{"formula": "polar o-ZrO₂ with 6.25% of the cations replaced by Cd and 3.12% of the O sites left vacant as compensation", "case": "stress-free, one quasi-random Zr30Cd2O62 cell", "xc": "r²SCAN+rVV10", "remark": "not checked against measurements", "mean high-frequency relative permittivity": 4.99}
{"formula": "electron-attachment-induced fragmentation of vapor-phase CF₂ClI into CFClI⁻ and neutral F", "xc": "CCSD(T)//ωB97X-D3(BJ)", "remark": "not checked against measurements", "0 K thermochemical limit for the reaction [eV]": 2.46}
{"formula": "gas-phase dissociative electron attachment e⁻ + Ta(NtBu)(NEtMe)2 → Ta(NtBu)(NEtMe) + NEtMe⁻", "xc": "B2GP-PLYP-D3(BJ)//ωB97X-D3(BJ)", "remark": "not checked against measurements", "0 K thermochemical limit for the reaction [eV]": 3.38}
{"formula": "rhombohedral indium gallium zinc oxide (ZnInGaO₄)", "sg": "R3m", "case": "substitutional Mg impurity at the Zn site, ordered model, neutral, 1e20 defects/cm³, 300 K, relaxation-time approximation", "xc": "HSE06 (partly with r²SCAN force constants) + T-matrix and Boltzmann transport", "remark": "the same calculation in r2SCAN missed its lab check; the real, disordered material conducts heat much less well", "vibrational frequency below which modes carry 50% of the phonon heat flux [THz]": 1.7, "phonon mean free path at 50% cumulative thermal conductivity [nm]": 180}
{"formula": "amorphous SiO₂ surface bearing 4.1 OH groups per nm²", "case": "H2 adsorbed on a full inhibitor layer of benzotriazole (bound by benzotriazole + OH* → C6H4N3* + H2O; 2.1 per nm²), 1.45 nm² cell", "xc": "transition-state theory on optB88-vdW//r²SCAN+rVV10", "remark": "r2SCAN+rVV10 missed its lab check on layers' densities and losses; one patch of a glass that a learned potential made; the slab has a lower form", "Arrhenius desorption activation energy of the intact molecule at 250 °C [eV]": 0.04, "base-10 logarithm of the rate constant for desorption of the intact molecule in s⁻¹ at 150 °C": 11.6, "base-10 logarithm of the rate constant for desorption of the intact molecule in s⁻¹ at 250 °C": 11.7, "base-10 logarithm of the rate constant for desorption of the intact molecule in s⁻¹ at 350 °C": 11.8, "base-10 logarithm of the rate constant for desorption of the intact molecule in s⁻¹ at 450 °C": 11.8}
{"formula": "amorphous In-Ga-Zn oxide (In:Ga:Zn = 2:1:1)", "case": "O atom (bonded to 3 In; 3.85 Å from the defect) at interstitial H (charge -1; as a hydroxyl; nearest metals Zn at 2.5 Å, Zn at 2.6 Å, Ga at 2.7 Å, In at 2.8 Å and Ga at 3.0 Å)", "xc": "DFT (r2SCAN)", "remark": "such values missed their lab check; a learned potential made the glass; the structure isn't a minimum in HSE06; metals trap two of the electrons, and in HSE06 such forms are almost never as stable as charge +1; includes a lasting rearrangement of the glass", "¹⁷O NMR quadrupolar coupling parameter C_Q [MHz]": 5.72, "electric field gradient asymmetry parameter": 0.38}
{"formula": "Gd-doped wurtzite Al₀.₆₇Sc₀.₃₃N with Gd on 16.7% of cation sites", "case": "stress-free, one quasi-random Al24Sc16Gd8N48 cell, uniform polarization reversal through the layered hexagonal structure", "xc": "r²SCAN+rVV10", "remark": "4f levels left out", "volume per cation site (TS) [Å^3]": 24.57, "(c/a)_TS": 1.276, "computed VBM–CBM gap (at the transition state) [eV]": 1.24}
{"formula": "Y-doped wurtzite Ga₀.₇₅Sc₀.₂₅N with Y on 8.33% of cation sites", "case": "stress-free, one quasi-random Ga32Sc12Y4N48 cell", "xc": "r²SCAN+rVV10", "cell volume divided by the number of cation sites [Å^3]": 24.92, "ratio of the c to the a lattice parameter": 1.563, "u_avg (wurtzite internal parameter)": 0.3889}